Simulation summary

* SnAsSe3, nanosheet, two layers, parallel, Se over a deeper Se: r2SCAN+D3(BJ) DOS within ~0.2 eV of EF 0.497 states/eV per atom, bilayer binding energy 0.336 J m-2